Relaxed structures from a DFT study of these cases, among others:
- the reaction O(surface) + 2 HBr(g) → 2 Br(surface) + H2O(g) on initially bare rutile GeO2(110), after replacing 0.9 O per nm² by 2 Br each
- the reaction O(surface) + Br2(g) → 2 Br(surface) + 1/2 O2(g) on initially bare rutile GeO2(110), after replacing 0.9 O per nm² by 2 Br each
- the reaction O(surface) + 2 HBr(g) → 2 Br(surface) + H2O(g) on initially bare rutile GeO2(110), after replacing 1.9 O per nm² by 2 Br each
- the reaction O(surface) + Br2(g) → 2 Br(surface) + 1/2 O2(g) on initially bare rutile GeO2(110), after replacing 1.9 O per nm² by 2 Br each
- the removal of one surface atom as GeBr4(g) on initially bare rutile GeO2(110), after replacing 1.9 O per nm² by 2 Br each
- the reaction O(surface) + 2 HBr(g) → 2 Br(surface) + H2O(g) on initially bare rutile GeO2(110), after replacing 2.8 O per nm² by 2 Br each
- the reaction O(surface) + Br2(g) → 2 Br(surface) + 1/2 O2(g) on initially bare rutile GeO2(110), after replacing 2.8 O per nm² by 2 Br each
- the removal of one surface atom as GeBr4(g) on initially bare rutile GeO2(110), after replacing 2.8 O per nm² by 2 Br each

They can include metastable forms and reference structures, such as a clean host or a free molecule. Learned potentials proposed many of the starting structures, and made any amorphous part.

The surface at one coverage (Br2Ge48O95), relaxed in r2SCAN+rVV10 with the first 72 atoms held:
145
Lattice="10.6193 0 0 3.3333 10.0826 0 0 0 31" pbc="T T F"
O 6.471 0.84 2
O 8.796 2.521 2
O 11.121 4.201 2
O 2.828 5.881 2
O 5.153 7.562 2
O 7.478 9.242 2
Ge 5.308 0 3.067
Ge 7.633 1.681 3.067
Ge 9.959 3.361 3.067
Ge 12.284 5.041 3.067
Ge 3.99 6.722 3.067
Ge 6.316 8.402 3.067
O 8.778 0.096 3.162
O 4.163 1.584 3.163
O 11.103 1.776 3.162
O 6.489 3.264 3.163
O 2.809 3.457 3.162
O 8.814 4.944 3.163
O 5.135 5.137 3.162
O 11.139 6.625 3.163
O 7.46 6.818 3.162
O 2.846 8.305 3.163
O 9.786 8.498 3.162
O 5.171 9.986 3.163
Ge 10.618 0 3.459
Ge 2.324 1.68 3.459
Ge 4.649 3.361 3.459
Ge 6.975 5.041 3.459
Ge 9.3 6.722 3.459
Ge 11.626 8.402 3.459
O 6.47 0.84 4.44
O 8.796 2.52 4.44
O 11.121 4.2 4.44
O 2.827 5.881 4.44
O 5.153 7.561 4.44
O 7.478 9.242 4.44
O 10.617 0 5.256
O 2.323 1.68 5.256
O 4.649 3.361 5.256
O 6.974 5.041 5.256
O 9.299 6.722 5.256
O 11.625 8.402 5.256
Ge 6.47 0.84 6.282
Ge 8.795 2.52 6.282
Ge 11.121 4.2 6.282
Ge 2.827 5.881 6.282
Ge 5.152 7.561 6.282
Ge 7.478 9.242 6.282
O 8.347 0.692 6.391
O 4.593 0.988 6.39
O 10.672 2.372 6.391
O 6.918 2.668 6.39
O 2.378 4.053 6.391
O 9.244 4.349 6.39
O 4.704 5.733 6.391
O 11.569 6.029 6.39
O 7.029 7.413 6.391
O 3.275 7.71 6.39
O 9.355 9.094 6.391
O 5.601 9.39 6.39
Ge 1.161 0.84 6.512
Ge 3.486 2.52 6.512
Ge 5.811 4.201 6.512
Ge 8.137 5.881 6.512
Ge 10.462 7.562 6.512
Ge 12.788 9.242 6.512
O 10.617 -0.001 7.677
O 2.323 1.68 7.677
O 4.649 3.36 7.677
O 6.974 5.041 7.677
O 9.3 6.721 7.677
O 11.625 8.402 7.677
O 2.821 5.884 8.246
O 7.488 9.238 8.245
O 6.495 0.851 8.259
O 8.799 2.51 8.264
O 11.095 4.196 8.259
O 5.144 7.568 8.25
Ge 5.318 0.015 9.392
Ge 12.274 5.026 9.393
Ge 3.989 6.714 9.413
Ge 6.318 8.404 9.412
O 4.199 1.536 9.529
Ge 7.661 1.709 9.487
O 11.079 1.82 9.538
O 6.514 3.224 9.546
Ge 9.925 3.337 9.487
O 2.774 3.506 9.529
O 8.841 4.904 9.539
O 5.093 5.192 9.531
O 7.417 6.873 9.525
O 5.215 9.932 9.525
Ge 0.002 0.005 9.614
O 8.742 0.121 9.574
Ge 2.326 1.68 9.637
Ge 4.647 3.362 9.638
Ge 6.972 5.039 9.645
O 11.18 6.588 9.559
Ge 9.293 6.719 9.61
O 2.871 8.247 9.56
Ge 11.625 8.399 9.635
O 9.762 8.549 9.557
O 6.454 0.826 10.656
O 8.797 2.514 10.739
O 11.137 4.219 10.656
O 2.823 5.88 10.661
O 5.148 7.565 10.668
O 7.484 9.242 10.66
O 3.375 10.077 11.447
O 2.356 1.678 11.485
O 4.628 3.372 11.487
O 6.944 5.059 11.486
O 9.271 6.723 11.45
O 11.628 8.38 11.614
Ge 6.471 0.837 12.438
Ge 11.116 4.203 12.443
Ge 2.828 5.885 12.45
Ge 5.153 7.568 12.462
Ge 7.473 9.236 12.454
O 8.295 0.678 12.692
O 10.697 2.442 12.688
O 6.912 2.589 12.696
O 9.3 4.336 12.685
O 9.324 9.12 12.747
Ge 12.878 9.332 12.736
Ge 1.21 0.904 12.848
O 4.641 0.917 12.765
O 2.335 4.129 12.766
O 4.651 5.803 12.775
Ge 8.097 5.828 12.845
O 11.595 6.002 12.753
O 6.984 7.458 12.757
Ge 10.358 7.489 12.759
O 3.297 7.684 12.754
O 5.644 9.347 12.758
Ge 3.502 2.533 12.862
Ge 8.802 2.521 12.89
Ge 5.805 4.167 12.851
O 0.037 0.044 13.88
O 2.365 1.695 13.942
O 4.64 3.372 13.936
O 6.952 5.007 13.923
O 9.244 6.699 13.901
Br 11.627 8.401 14.694
Br 8.806 2.504 15.213

The surface at one coverage (Br4Ge48O94), relaxed in r2SCAN+rVV10 with the first 72 atoms held:
146
Lattice="10.6193 0 0 3.3333 10.0826 0 0 0 31" pbc="T T F"
O 6.471 0.84 2
O 8.796 2.521 2
O 11.121 4.201 2
O 2.828 5.881 2
O 5.153 7.562 2
O 7.478 9.242 2
Ge 5.308 0 3.067
Ge 7.633 1.681 3.067
Ge 9.959 3.361 3.067
Ge 12.284 5.041 3.067
Ge 3.99 6.722 3.067
Ge 6.316 8.402 3.067
O 8.778 0.096 3.162
O 4.163 1.584 3.163
O 11.103 1.776 3.162
O 6.489 3.264 3.163
O 2.809 3.457 3.162
O 8.814 4.944 3.163
O 5.135 5.137 3.162
O 11.139 6.625 3.163
O 7.46 6.818 3.162
O 2.846 8.305 3.163
O 9.786 8.498 3.162
O 5.171 9.986 3.163
Ge 10.618 0 3.459
Ge 2.324 1.68 3.459
Ge 4.649 3.361 3.459
Ge 6.975 5.041 3.459
Ge 9.3 6.722 3.459
Ge 11.626 8.402 3.459
O 6.47 0.84 4.44
O 8.796 2.52 4.44
O 11.121 4.2 4.44
O 2.827 5.881 4.44
O 5.153 7.561 4.44
O 7.478 9.242 4.44
O 10.617 0 5.256
O 2.323 1.68 5.256
O 4.649 3.361 5.256
O 6.974 5.041 5.256
O 9.299 6.722 5.256
O 11.625 8.402 5.256
Ge 6.47 0.84 6.282
Ge 8.795 2.52 6.282
Ge 11.121 4.2 6.282
Ge 2.827 5.881 6.282
Ge 5.152 7.561 6.282
Ge 7.478 9.242 6.282
O 8.347 0.692 6.391
O 4.593 0.988 6.39
O 10.672 2.372 6.391
O 6.918 2.668 6.39
O 2.378 4.053 6.391
O 9.244 4.349 6.39
O 4.704 5.733 6.391
O 11.569 6.029 6.39
O 7.029 7.413 6.391
O 3.275 7.71 6.39
O 9.355 9.094 6.391
O 5.601 9.39 6.39
Ge 1.161 0.84 6.512
Ge 3.486 2.52 6.512
Ge 5.811 4.201 6.512
Ge 8.137 5.881 6.512
Ge 10.462 7.562 6.512
Ge 12.788 9.242 6.512
O 10.617 -0.001 7.677
O 2.323 1.68 7.677
O 4.649 3.36 7.677
O 6.974 5.041 7.677
O 9.3 6.721 7.677
O 11.625 8.402 7.677
O 8.781 2.511 8.25
O 5.138 7.552 8.25
O 6.465 0.837 8.264
O 11.139 4.214 8.251
O 2.822 5.878 8.264
O 7.496 9.256 8.251
Ge 9.959 3.361 9.372
Ge 6.316 8.403 9.372
Ge 5.335 0.019 9.485
O 8.747 0.144 9.526
Ge 7.604 1.659 9.484
O 11.081 1.825 9.546
O 6.524 3.22 9.526
O 8.853 4.909 9.547
Ge 1.692 5.061 9.484
O 5.104 5.185 9.526
Ge 3.961 6.7 9.484
O 7.438 6.867 9.546
O 2.881 8.262 9.526
O 5.21 9.95 9.547
O 4.178 1.535 9.566
Ge 2.321 1.679 9.622
Ge 4.652 3.363 9.614
O 2.768 3.487 9.566
Ge 6.971 5.039 9.605
O 11.154 6.577 9.566
Ge 9.297 6.72 9.622
Ge 11.628 8.404 9.614
O 9.744 8.528 9.566
Ge 13.947 10.08 9.605
O 8.82 2.538 10.643
O 11.1 4.185 10.644
O 5.177 7.579 10.643
O 7.457 9.227 10.644
O 6.466 0.837 10.739
O 2.823 5.878 10.739
O 4.664 3.372 11.445
O 11.64 8.413 11.445
O 0.002 0.003 11.451
O 6.978 5.044 11.451
O 2.306 1.668 11.606
O 9.282 6.709 11.606
Ge 8.788 2.515 12.43
Ge 11.122 4.202 12.422
Ge 5.145 7.556 12.43
Ge 7.479 9.243 12.422
O 8.364 0.752 12.675
O 4.569 0.929 12.69
Ge 3.563 2.577 12.728
O 6.981 2.666 12.675
O 2.315 4.049 12.69
O 9.281 4.302 12.75
O 4.721 5.794 12.675
O 11.545 5.97 12.69
Ge 10.54 7.618 12.728
O 3.338 7.707 12.675
O 9.291 9.09 12.69
O 5.638 9.343 12.75
Ge 1.082 0.784 12.77
O 10.639 2.422 12.75
Ge 5.822 4.209 12.824
Ge 8.058 5.825 12.77
O 6.996 7.464 12.75
Ge 12.799 9.25 12.824
Ge 6.478 0.846 12.867
Ge 2.835 5.887 12.867
O 4.664 3.372 13.872
O 6.961 5.032 13.913
O 11.64 8.413 13.872
O 13.937 10.073 13.913
Br 2.327 1.683 14.7
Br 9.303 6.724 14.7
Br 6.465 0.837 15.198
Br 2.822 5.878 15.198

The surface at one coverage (Br6Ge48O93), relaxed in r2SCAN+rVV10 with the first 72 atoms held:
147
Lattice="10.6193 0 0 3.3333 10.0826 0 0 0 31" pbc="T T F"
O 6.471 0.84 2
O 8.796 2.521 2
O 11.121 4.201 2
O 2.828 5.881 2
O 5.153 7.562 2
O 7.478 9.242 2
Ge 5.308 0 3.067
Ge 7.633 1.681 3.067
Ge 9.959 3.361 3.067
Ge 12.284 5.041 3.067
Ge 3.99 6.722 3.067
Ge 6.316 8.402 3.067
O 8.778 0.096 3.162
O 4.163 1.584 3.163
O 11.103 1.776 3.162
O 6.489 3.264 3.163
O 2.809 3.457 3.162
O 8.814 4.944 3.163
O 5.135 5.137 3.162
O 11.139 6.625 3.163
O 7.46 6.818 3.162
O 2.846 8.305 3.163
O 9.786 8.498 3.162
O 5.171 9.986 3.163
Ge 10.618 0 3.459
Ge 2.324 1.68 3.459
Ge 4.649 3.361 3.459
Ge 6.975 5.041 3.459
Ge 9.3 6.722 3.459
Ge 11.626 8.402 3.459
O 6.47 0.84 4.44
O 8.796 2.52 4.44
O 11.121 4.2 4.44
O 2.827 5.881 4.44
O 5.153 7.561 4.44
O 7.478 9.242 4.44
O 10.617 0 5.256
O 2.323 1.68 5.256
O 4.649 3.361 5.256
O 6.974 5.041 5.256
O 9.299 6.722 5.256
O 11.625 8.402 5.256
Ge 6.47 0.84 6.282
Ge 8.795 2.52 6.282
Ge 11.121 4.2 6.282
Ge 2.827 5.881 6.282
Ge 5.152 7.561 6.282
Ge 7.478 9.242 6.282
O 8.347 0.692 6.391
O 4.593 0.988 6.39
O 10.672 2.372 6.391
O 6.918 2.668 6.39
O 2.378 4.053 6.391
O 9.244 4.349 6.39
O 4.704 5.733 6.391
O 11.569 6.029 6.39
O 7.029 7.413 6.391
O 3.275 7.71 6.39
O 9.355 9.094 6.391
O 5.601 9.39 6.39
Ge 1.161 0.84 6.512
Ge 3.486 2.52 6.512
Ge 5.811 4.201 6.512
Ge 8.137 5.881 6.512
Ge 10.462 7.562 6.512
Ge 12.788 9.242 6.512
O 10.617 -0.001 7.677
O 2.323 1.68 7.677
O 4.649 3.36 7.677
O 6.974 5.041 7.677
O 9.3 6.721 7.677
O 11.625 8.402 7.677
O 6.47 0.84 8.265
O 8.781 2.54 8.254
O 11.121 4.201 8.266
O 2.813 5.901 8.254
O 5.152 7.561 8.266
O 7.464 9.261 8.254
O 8.756 0.146 9.536
Ge 7.651 1.7 9.462
O 11.062 1.813 9.536
Ge 9.934 3.349 9.462
O 2.787 3.507 9.536
Ge 1.682 5.061 9.462
O 5.093 5.174 9.536
Ge 3.965 6.71 9.462
O 7.438 6.868 9.536
Ge 6.333 8.421 9.462
O 9.744 8.534 9.536
Ge 8.616 10.071 9.462
Ge 10.608 0.011 9.615
O 4.198 1.559 9.567
Ge 2.32 1.685 9.583
O 6.5 3.223 9.566
Ge 4.64 3.372 9.615
O 8.849 4.92 9.567
Ge 6.971 5.045 9.583
O 11.151 6.584 9.566
Ge 9.291 6.733 9.615
O 2.88 8.281 9.567
Ge 11.621 8.406 9.583
O 5.183 9.944 9.566
O 6.487 0.816 10.64
O 11.138 4.177 10.64
O 5.169 7.538 10.64
O 8.794 2.522 10.722
O 2.826 5.883 10.722
O 7.477 9.244 10.722
O 2.3 1.712 11.422
O 6.95 5.073 11.422
O 11.601 8.434 11.422
O 10.574 0.058 11.588
O 4.606 3.419 11.588
O 9.257 6.78 11.588
Ge 6.463 0.849 12.413
Ge 11.114 4.21 12.413
Ge 5.146 7.571 12.413
O 4.636 1.013 12.614
O 6.881 2.635 12.614
O 9.287 4.374 12.614
O 11.532 5.996 12.614
O 3.319 7.735 12.614
O 5.563 9.357 12.614
O 8.284 0.726 12.724
Ge 1.2 0.898 12.731
O 10.66 2.442 12.724
Ge 3.418 2.501 12.731
O 2.316 4.086 12.724
Ge 5.85 4.259 12.731
O 4.692 5.803 12.724
Ge 8.069 5.862 12.731
O 6.966 7.447 12.724
Ge 10.501 7.62 12.731
O 9.342 9.164 12.724
Ge 12.72 9.223 12.731
Ge 8.763 2.565 12.819
Ge 2.795 5.926 12.819
Ge 7.446 9.286 12.819
O 2.331 1.669 13.855
O 6.982 5.029 13.855
O 11.633 8.39 13.855
Br 4.708 3.279 14.675
Br 9.358 6.639 14.675
Br 3.39 10 14.675
Br 8.672 2.691 15.17
Br 2.704 6.052 15.17
Br 7.354 9.413 15.17

The surface at one coverage (Br8Ge48O92), relaxed in r2SCAN+rVV10 with the first 72 atoms held:
148
Lattice="10.6193 0 0 3.3333 10.0826 0 0 0 31" pbc="T T F"
O 6.471 0.84 2
O 8.796 2.521 2
O 11.121 4.201 2
O 2.828 5.881 2
O 5.153 7.562 2
O 7.478 9.242 2
Ge 5.308 0 3.067
Ge 7.633 1.681 3.067
Ge 9.959 3.361 3.067
Ge 12.284 5.041 3.067
Ge 3.99 6.722 3.067
Ge 6.316 8.402 3.067
O 8.778 0.096 3.162
O 4.163 1.584 3.163
O 11.103 1.776 3.162
O 6.489 3.264 3.163
O 2.809 3.457 3.162
O 8.814 4.944 3.163
O 5.135 5.137 3.162
O 11.139 6.625 3.163
O 7.46 6.818 3.162
O 2.846 8.305 3.163
O 9.786 8.498 3.162
O 5.171 9.986 3.163
Ge 10.618 0 3.459
Ge 2.324 1.68 3.459
Ge 4.649 3.361 3.459
Ge 6.975 5.041 3.459
Ge 9.3 6.722 3.459
Ge 11.626 8.402 3.459
O 6.47 0.84 4.44
O 8.796 2.52 4.44
O 11.121 4.2 4.44
O 2.827 5.881 4.44
O 5.153 7.561 4.44
O 7.478 9.242 4.44
O 10.617 0 5.256
O 2.323 1.68 5.256
O 4.649 3.361 5.256
O 6.974 5.041 5.256
O 9.299 6.722 5.256
O 11.625 8.402 5.256
Ge 6.47 0.84 6.282
Ge 8.795 2.52 6.282
Ge 11.121 4.2 6.282
Ge 2.827 5.881 6.282
Ge 5.152 7.561 6.282
Ge 7.478 9.242 6.282
O 8.347 0.692 6.391
O 4.593 0.988 6.39
O 10.672 2.372 6.391
O 6.918 2.668 6.39
O 2.378 4.053 6.391
O 9.244 4.349 6.39
O 4.704 5.733 6.391
O 11.569 6.029 6.39
O 7.029 7.413 6.391
O 3.275 7.71 6.39
O 9.355 9.094 6.391
O 5.601 9.39 6.39
Ge 1.161 0.84 6.512
Ge 3.486 2.52 6.512
Ge 5.811 4.201 6.512
Ge 8.137 5.881 6.512
Ge 10.462 7.562 6.512
Ge 12.788 9.242 6.512
O 10.617 -0.001 7.677
O 2.323 1.68 7.677
O 4.649 3.36 7.677
O 6.974 5.041 7.677
O 9.3 6.721 7.677
O 11.625 8.402 7.677
O 6.455 0.814 8.257
O 8.83 2.522 8.254
O 11.131 4.187 8.279
O 2.798 5.876 8.257
O 5.165 7.594 8.254
O 7.467 9.256 8.279
Ge 7.621 1.696 9.389
Ge 4.001 6.706 9.39
O 8.749 0.141 9.525
O 6.524 3.215 9.474
Ge 9.972 3.392 9.49
Ge 12.264 5.027 9.495
O 5.099 5.187 9.474
O 7.451 6.875 9.55
O 2.879 8.264 9.525
Ge 6.349 8.405 9.49
Ge 8.62 10.068 9.495
O 4.175 1.531 9.563
Ge 2.333 1.687 9.575
O 11.088 1.814 9.605
Ge 4.663 3.371 9.644
O 2.763 3.485 9.562
O 8.865 4.919 9.55
Ge 6.968 5.037 9.642
O 11.15 6.572 9.558
Ge 9.296 6.719 9.647
Ge 11.615 8.395 9.575
O 9.739 8.525 9.558
O 5.201 9.961 9.605
Ge 13.941 10.076 9.56
O 8.765 2.519 10.646
O 5.141 7.534 10.647
O 6.497 0.851 10.661
O 2.846 5.904 10.662
O 11.124 4.21 10.755
O 7.487 9.242 10.755
O 4.722 3.413 11.424
O 6.936 5.014 11.415
O 11.574 8.365 11.403
O 13.911 10.054 11.472
O 2.371 1.714 11.684
O 9.279 6.707 11.683
Ge 6.503 0.866 12.478
Ge 8.746 2.52 12.452
Ge 2.863 5.905 12.48
Ge 5.137 7.515 12.453
O 8.415 0.669 12.647
Ge 1.109 0.803 12.57
O 4.662 1.013 12.642
O 10.625 2.339 12.588
Ge 3.715 2.686 12.603
O 2.424 4.11 12.643
Ge 7.939 5.738 12.618
O 3.275 7.782 12.648
Ge 12.688 9.17 12.602
O 5.555 9.356 12.59
O 9.231 4.283 12.654
O 11.653 6.024 12.731
O 6.963 7.423 12.655
O 9.376 9.174 12.731
Ge 11.137 4.194 12.759
Ge 10.481 7.576 12.847
Ge 7.477 9.259 12.761
O 7.012 2.524 12.933
O 4.597 5.868 12.934
O 11.694 8.454 13.847
O 9.703 7.008 14.362
Br 0.281 0.204 14.676
Br 7.193 5.199 14.714
Br 4.04 2.921 14.85
Br 11.044 3.939 15.101
Br 7.214 9.253 15.103
Ge 10.496 7.562 15.864
Br 12.668 6.861 16.273
Br 10.504 9.835 16.313
Br 9.229 6.622 17.517

The surface at one coverage (Br8Ge48O92), relaxed in r2SCAN+rVV10 with the first 72 atoms held:
148
Lattice="10.6193 0 0 3.3333 10.0826 0 0 0 31" pbc="T T F"
O 6.471 0.84 2
O 8.796 2.521 2
O 11.121 4.201 2
O 2.828 5.881 2
O 5.153 7.562 2
O 7.478 9.242 2
Ge 5.308 0 3.067
Ge 7.633 1.681 3.067
Ge 9.959 3.361 3.067
Ge 12.284 5.041 3.067
Ge 3.99 6.722 3.067
Ge 6.316 8.402 3.067
O 8.778 0.096 3.162
O 4.163 1.584 3.163
O 11.103 1.776 3.162
O 6.489 3.264 3.163
O 2.809 3.457 3.162
O 8.814 4.944 3.163
O 5.135 5.137 3.162
O 11.139 6.625 3.163
O 7.46 6.818 3.162
O 2.846 8.305 3.163
O 9.786 8.498 3.162
O 5.171 9.986 3.163
Ge 10.618 0 3.459
Ge 2.324 1.68 3.459
Ge 4.649 3.361 3.459
Ge 6.975 5.041 3.459
Ge 9.3 6.722 3.459
Ge 11.626 8.402 3.459
O 6.47 0.84 4.44
O 8.796 2.52 4.44
O 11.121 4.2 4.44
O 2.827 5.881 4.44
O 5.153 7.561 4.44
O 7.478 9.242 4.44
O 10.617 0 5.256
O 2.323 1.68 5.256
O 4.649 3.361 5.256
O 6.974 5.041 5.256
O 9.299 6.722 5.256
O 11.625 8.402 5.256
Ge 6.47 0.84 6.282
Ge 8.795 2.52 6.282
Ge 11.121 4.2 6.282
Ge 2.827 5.881 6.282
Ge 5.152 7.561 6.282
Ge 7.478 9.242 6.282
O 8.347 0.692 6.391
O 4.593 0.988 6.39
O 10.672 2.372 6.391
O 6.918 2.668 6.39
O 2.378 4.053 6.391
O 9.244 4.349 6.39
O 4.704 5.733 6.391
O 11.569 6.029 6.39
O 7.029 7.413 6.391
O 3.275 7.71 6.39
O 9.355 9.094 6.391
O 5.601 9.39 6.39
Ge 1.161 0.84 6.512
Ge 3.486 2.52 6.512
Ge 5.811 4.201 6.512
Ge 8.137 5.881 6.512
Ge 10.462 7.562 6.512
Ge 12.788 9.242 6.512
O 10.617 -0.001 7.677
O 2.323 1.68 7.677
O 4.649 3.36 7.677
O 6.974 5.041 7.677
O 9.3 6.721 7.677
O 11.625 8.402 7.677
O 8.82 2.482 8.191
O 6.519 0.801 8.273
O 11.093 4.185 8.278
O 2.821 5.868 8.264
O 5.183 7.553 8.289
O 7.522 9.201 8.275
Ge 5.329 0.009 9.429
O 4.208 1.518 9.429
Ge 7.665 1.735 9.442
O 6.518 3.226 9.444
Ge 1.657 4.983 9.414
Ge 4.012 6.698 9.413
O 11.102 1.819 9.529
Ge 9.909 3.299 9.487
O 2.76 3.502 9.529
O 8.829 4.888 9.503
O 5.082 5.198 9.503
O 2.915 8.23 9.523
Ge 6.343 8.403 9.46
O 5.203 9.905 9.525
Ge 10.623 0.016 9.649
O 8.728 0.073 9.606
Ge 2.329 1.677 9.628
Ge 4.652 3.343 9.584
O 11.227 6.579 9.562
O 7.449 6.886 9.607
Ge 11.656 8.375 9.552
Ge 6.974 5.03 9.655
Ge 9.303 6.692 9.691
O 9.79 8.524 9.681
O 8.785 2.473 10.641
O 6.449 0.89 10.691
O 11.087 4.23 10.738
O 2.865 5.882 10.731
O 7.458 9.322 10.747
O 5.198 7.573 10.78
O 2.462 1.589 11.436
O 4.652 3.231 11.361
O 10.614 0.069 11.467
O 6.88 5.044 11.46
O 9.454 6.503 11.504
O 12.017 8.232 11.683
Ge 3.432 0.325 12.067
Ge 10.369 5.168 12.119
Ge 2.289 6.754 12.166
Ge 5.798 4.048 12.38
Ge 6.413 1.167 12.457
Ge 12.637 9.79 12.518
Ge 5.249 7.791 12.561
O 7.708 0.183 13.037
O 4.848 0.655 13.029
O 6.818 2.751 12.998
O 11.811 5.722 12.996
O 5.756 9.371 13.04
O 9.606 3.976 13.092
O 3.614 7.416 13.071
O 6.395 6.734 13.3
Br 4.405 4.512 14.146
O 13.416 9.91 14.085
Br 9.362 7.659 14.572
Ge 8.987 3.843 14.716
Ge 7.364 6.602 14.742
O 7.599 4.879 14.939
O 8.532 2.189 15.039
Ge 9.568 0.824 15.432
O 10.261 4.282 15.845
O 11.046 1.521 16.095
O 6.383 7.209 16.05
Br 4.061 0.272 16.457
Ge 11.033 3.097 16.889
Br 11.777 9.603 16.9
Br 2.537 3.775 17.242
Ge 6.788 8.347 17.33
Br 4.873 8.536 18.526
Br 8.485 7.455 18.568
Br 9.863 2.963 18.837

The surface at one coverage (Br12Ge48O90), relaxed in r2SCAN+rVV10 with the first 72 atoms held:
150
Lattice="10.6193 0 0 3.3333 10.0826 0 0 0 31" pbc="T T F"
O 6.471 0.84 2
O 8.796 2.521 2
O 11.121 4.201 2
O 2.828 5.881 2
O 5.153 7.562 2
O 7.478 9.242 2
Ge 5.308 0 3.067
Ge 7.633 1.681 3.067
Ge 9.959 3.361 3.067
Ge 12.284 5.041 3.067
Ge 3.99 6.722 3.067
Ge 6.316 8.402 3.067
O 8.778 0.096 3.162
O 4.163 1.584 3.163
O 11.103 1.776 3.162
O 6.489 3.264 3.163
O 2.809 3.457 3.162
O 8.814 4.944 3.163
O 5.135 5.137 3.162
O 11.139 6.625 3.163
O 7.46 6.818 3.162
O 2.846 8.305 3.163
O 9.786 8.498 3.162
O 5.171 9.986 3.163
Ge 10.618 0 3.459
Ge 2.324 1.68 3.459
Ge 4.649 3.361 3.459
Ge 6.975 5.041 3.459
Ge 9.3 6.722 3.459
Ge 11.626 8.402 3.459
O 6.47 0.84 4.44
O 8.796 2.52 4.44
O 11.121 4.2 4.44
O 2.827 5.881 4.44
O 5.153 7.561 4.44
O 7.478 9.242 4.44
O 10.617 0 5.256
O 2.323 1.68 5.256
O 4.649 3.361 5.256
O 6.974 5.041 5.256
O 9.299 6.722 5.256
O 11.625 8.402 5.256
Ge 6.47 0.84 6.282
Ge 8.795 2.52 6.282
Ge 11.121 4.2 6.282
Ge 2.827 5.881 6.282
Ge 5.152 7.561 6.282
Ge 7.478 9.242 6.282
O 8.347 0.692 6.391
O 4.593 0.988 6.39
O 10.672 2.372 6.391
O 6.918 2.668 6.39
O 2.378 4.053 6.391
O 9.244 4.349 6.39
O 4.704 5.733 6.391
O 11.569 6.029 6.39
O 7.029 7.413 6.391
O 3.275 7.71 6.39
O 9.355 9.094 6.391
O 5.601 9.39 6.39
Ge 1.161 0.84 6.512
Ge 3.486 2.52 6.512
Ge 5.811 4.201 6.512
Ge 8.137 5.881 6.512
Ge 10.462 7.562 6.512
Ge 12.788 9.242 6.512
O 10.617 -0.001 7.677
O 2.323 1.68 7.677
O 4.649 3.36 7.677
O 6.974 5.041 7.677
O 9.3 6.721 7.677
O 11.625 8.402 7.677
O 8.818 2.481 8.191
O 6.52 0.8 8.274
O 11.096 4.176 8.283
O 2.819 5.869 8.256
O 5.183 7.555 8.278
O 7.52 9.209 8.274
Ge 5.331 0.012 9.43
O 4.208 1.522 9.437
Ge 7.664 1.736 9.445
O 6.518 3.228 9.444
Ge 1.657 4.982 9.412
Ge 4.012 6.695 9.399
Ge 6.343 8.405 9.449
O 11.095 1.815 9.54
Ge 9.905 3.3 9.488
O 2.763 3.503 9.529
O 8.834 4.891 9.493
O 5.085 5.2 9.503
O 2.917 8.229 9.53
O 5.196 9.908 9.541
O 8.726 0.069 9.613
Ge 2.324 1.683 9.62
Ge 4.655 3.345 9.597
Ge 6.979 5.033 9.646
O 11.224 6.572 9.554
O 7.453 6.89 9.601
Ge 11.656 8.369 9.55
Ge 10.614 0.017 9.674
Ge 9.305 6.691 9.695
O 9.79 8.522 9.685
O 8.781 2.48 10.642
O 6.444 0.894 10.689
O 2.857 5.862 10.708
O 7.456 9.325 10.746
O 11.076 4.217 10.751
O 5.204 7.575 10.752
O 2.455 1.614 11.428
O 4.675 3.251 11.38
O 6.912 5.054 11.449
O 10.576 0.069 11.51
O 9.461 6.494 11.511
O 12.013 8.187 11.67
Ge 3.423 0.343 12.046
Ge 10.361 5.151 12.131
Ge 2.293 6.715 12.154
Ge 5.866 4.037 12.381
Ge 6.412 1.163 12.458
Ge 5.263 7.805 12.524
Ge 12.61 9.715 12.559
O 7.683 0.149 13.024
O 4.826 0.694 13.018
O 6.879 2.729 12.998
O 11.816 5.697 13.002
O 3.67 7.293 13.021
O 5.706 9.411 13.003
O 9.6 4.027 13.198
O 6.484 6.839 13.25
Br 4.599 4.58 14.19
Br 9.29 7.959 14.55
Br 13.426 9.636 14.678
Ge 7.354 6.807 14.754
Ge 9.074 4.156 14.856
Br 1.744 2.652 15.013
O 7.619 5.097 14.98
O 8.784 2.553 15.474
O 10.238 4.981 15.873
O 6.275 7.378 16.005
Br 5.807 1.331 16.149
Ge 11.786 4.369 16.401
Br 2.514 6.195 16.386
Ge 7.813 2.112 16.87
Br 2.466 0.066 17.6
Ge 6.509 7.99 17.633
Br 8.933 0.486 18.007
Br 7.502 3.909 18.241
Br 8.681 7.801 18.295
Br 11.614 3.572 18.53
Br 5.177 6.791 19.034
